When WTeBr4 (space group I4) is calculated with r2SCAN+D4, the volume per atom is 34.0 Å³ per atom.

When K2GeCl6 (space group P6_3mc, hexagonal) is calculated with r2SCAN meta-GGA, the volume per atom is 26.2 Å³ per atom.